Calculated properties

PbTiO3/K0.5Ag0.5NbO3 (substrate: PbTiO3(001)) was studied in a dielectric-dependent hybrid + spin-orbit coupling (remark: this method failed a lab check: barrier for electrons), where its conduction band step from the first layer to the second layer equals -0.417 eV.
Within r²SCAN, TiPdGe/InAlAs2(110) is found to have an areal energy density of the interface of 0.93 J/m².
Within r2SCAN+rVV10, F-43m AgI(110) on P-4m2 HgCdTe2(100) [zincblende (110)], fit 4 is found to have a separation work of 0.25 J/m², a closest atomic contact across the interface of 2.72 angstrom and an interface dipole Δ of 0.80 eV.
AlSb/In0.9375Al0.0625As0.625Sb0.375 (substrate: AlSb(001)) was studied in HSE06 + spin-orbit coupling, where its conduction band step from the first layer to the second layer equals -1.224 eV, its valence band step from the second layer to the first layer equals -0.176 eV, its theoretical band gap Eg of the first layer equals 1.543 eV and its theoretical band gap Eg of the second layer equals 0.143 eV.
Within r2SCAN+rVV10, CuAu(101) on MoN(0001) (δ-MoN structure) is found to have an ideal work of separation (W_sep) of 2.27 J/m², an interfacial work of adhesion (bounded above by 2γ of the metal) of 2.27 J/m² and a film–substrate separation of 1.49 angstrom.
1L-ZrS2 contacted by Ta(111) was studied in r2SCAN+rVV10 (remark: the sheet didn't stay whole), where its Wad (unrelaxed) equals 3.231 J/m², its vertical separation dz at the interface equals 1.352 angstrom, its WF of the contact equals 3.849 eV and its change in E_vac after adding the 2D layer equals 1.422 eV.
PbTiO3/YScO3 (substrate: YScO3(001)) was studied in a dielectric-dependent hybrid + spin-orbit coupling (remark: this method failed a lab check: barrier for electrons), where its conduction band step from the first layer to the second layer equals 3.162 eV.
Within r2SCAN+rVV10, Pnma Ni3B(010) on P-3m1 HfSe2(0001) (remark: this method failed a lab check: work of separation) is found to have a separation work of 1.53 J/m².
Within r2SCAN+rVV10, cubic ScPt3(100) on a TiSi2(010) [Cmcm] substrate is found to have a separation work of 4.39 J/m², a minimum distance across the interface d_min of 2.44 angstrom and a CPD of 1.58 eV.
Within r2SCAN+rVV10, cubic Pt(110) on an orthorhombic Sb2S3(100) substrate is found to have a minimum distance across the interface d_min of 2.25 angstrom and an interface dipole Δ of 0.38 eV.
Within HSE, substitutional As on the Si site at the HfSi2(010)/Si(001) interface (1.69×10¹⁴ atoms/cm²) (remark: the contact is strongly strained; an idealized interface; the same calculation in r2SCAN failed its lab check) is found to have an energy change on moving the impurity from the main interface site to a substitutional site in the silicon interior of 0.80 eV, a substitutional impurity energy in the third atomic plane of silicon, referenced to the principal interface site of 0.53 eV, an energy for Si-site substitution in the second HfSi2 atomic layer with respect to the main interfacial site of 0.00 eV, an E(Si site, HfSi2 atomic layer 3) − E(main interface site) of -0.04 eV and an energy change on moving the impurity from the main interface site to the Si site in the bulk of HfSi2 of 0.00 eV.
Within r2SCAN+rVV10, hexagonal WN(0001) on a monoclinic Ba2TiO4(10-1) substrate is found to have a minimum distance across the interface d_min of 2.07 angstrom and an interface dipole Δ of 3.48 eV.
cubic AlSb(110) on top of cubic InAs(110), lattice match 2 was studied in r2SCAN+rVV10 with dielectric-dependent hybrid r2SCAN band edges (remark: this method missed its lab check), where its valence band step from the substrate to the film equals 0.17 eV and its conduction band step from the substrate to the film equals 1.56 eV. Experimentally, the interface of AlSb with InAs has a conduction band offset of 1.35 eV (AlSb's edge is the higher, 300 K). Experimentally, the interface of InAs with AlSb has a valence band offset of 0.11 eV (AlSb's edge is the higher, 300 K).
cubic CuCl(110) on top of tetragonal Ga2AsP(100) [zincblende (110)] was studied in HSE (remark: this method missed its lab check), where its valence band step from the substrate to the film equals -0.28 eV and its conduction band step from the substrate to the film equals 0.31 eV.
Within r2SCAN+rVV10 with dielectric-dependent hybrid r2SCAN band edges, F-43m CuI(110) on F-43m InAs(110), fit 2 (remark: this method missed its lab check) is found to have a valence band step from the substrate to the film of -0.20 eV and a conduction band step from the substrate to the film of 2.45 eV.
ZrNi3/AlGaN2(000-1) was studied in r2SCAN with HSE06 band edges (remark: this method failed its lab check), where its Schottky barrier Φn equals 1.81 eV and its Schottky barrier Φp equals 2.38 eV.
NiAl(110) deposited on fluorite-structured BaF2(110) was studied in r2SCAN+rVV10 (remark: this method failed a lab check: a work of adhesion's change between two substrates), where its ideal work of separation (W_sep) equals 0.51 J/m², its interfacial work of adhesion (bounded above by 2γ of the metal) equals 0.51 J/m² and its wetting angle equals 138 deg.
cubic ScN(100) contacted by cubic LaPb3(100) was studied in r2SCAN+rVV10 with HSE06 band edges (remark: this method failed a lab check: a barrier's change between two metals on one substrate), where its Schottky barrier Φn equals -0.07 eV and its Schottky barrier Φp equals 0.99 eV.
cubic BeS(110) on a cubic LiAlSi(110) substrate was studied in r2SCAN+rVV10, where its separation work equals 0.38 J/m², its minimum distance across the interface d_min equals 2.38 angstrom and its interface dipole Δ equals 0.70 eV.
IrSn2/GaAs(100) was studied in r²SCAN, where its areal energy density of the interface equals 0.91 J/m².
Within r2SCAN with HSE06 band edges, HfSi/Si(111), with Zn segregated at the interface (remark: this method failed its lab check) is found to have a Schottky barrier Φn of 0.91 eV and a Schottky barrier Φp of 0.21 eV.
Im-3m Fe(100) on Fm-3m LaP(100) was studied in r2SCAN+rVV10, where its minimum distance across the interface d_min equals 2.33 angstrom and its interface dipole Δ equals 0.41 eV.
Within HSE, tetragonal CdSiAs2(110) on top of cubic CuBr(110) (remark: this method missed its lab check) is found to have a valence band step from the substrate to the film of 0.23 eV and a conduction band step from the substrate to the film of -0.49 eV.
Within HSE06 + spin-orbit coupling, InAs0.8125P0.1875/In0.9375Ga0.0625As on InAs0.8125P0.1875(001) is found to have a conduction band step from the first layer to the second layer of -0.086 eV, a valence band step from the second layer to the first layer of -0.078 eV, a theoretical band gap Eg of the first layer of 0.484 eV and a theoretical band gap Eg of the second layer of 0.319 eV.
tetragonal WB(001) on an orthorhombic YF3(010) substrate was studied in r2SCAN+rVV10 (remark: this method failed a lab check: work of separation), where its separation work equals 0.36 J/m².
Within r2SCAN+rVV10, cubic TiN(100) on a tetragonal MnF2(110) substrate is found to have a minimum distance across the interface d_min of 2.04 angstrom and an interface dipole Δ of -1.80 eV.
Within r²SCAN, La_Ti substitutional defect at the Si(001)/C49-TiSi2(010) interface (1.69×10¹⁴ atoms/cm²) (remark: the contact is strongly strained; a lone dopant may differ; an idealized interface; this method failed its lab check) is found to have an interface segregation energy relative to bulk C49-TiSi2 of -3.61 eV.
Within r2SCAN+rVV10, cubic Au(111) on an orthorhombic PbO(100) substrate (remark: this method failed a lab check: work of separation) is found to have a separation work of 0.75 J/m².
hexagonal MoTe2(0001) on a rhombohedral Bi2Te2S(0001) substrate was studied in r2SCAN+rVV10, where its separation work equals 0.26 J/m², its minimum distance across the interface d_min equals 3.77 angstrom and its interface dipole Δ equals -0.01 eV.
Cu(001) deposited on tungsten carbide-structured MoC(10−11) was studied in r2SCAN+rVV10, where its ideal work of separation (W_sep) equals 3.26 J/m², its interfacial work of adhesion (bounded above by 2γ of the metal) equals 3.26 J/m², its wetting angle equals 52 deg and its film–substrate separation equals 1.98 angstrom.
Pnma TiSi(110) on I4/mmm Dy2O2Te(102) was studied in r2SCAN+rVV10 with HSE06 band edges (remark: this method failed a lab check: a barrier's change between two metals on one substrate; 4f levels left out), where its Schottky barrier Φn equals 0.80 eV and its Schottky barrier Φp equals 0.86 eV.
Within r2SCAN+rVV10, tetragonal CuInTe2(110) on top of tetragonal InGaSb2(100) [zincblende (110)] (remark: not checked against measurements) is found to have a valence band step from the substrate to the film of -0.13 eV and a conduction band step from the substrate to the film of 0.31 eV.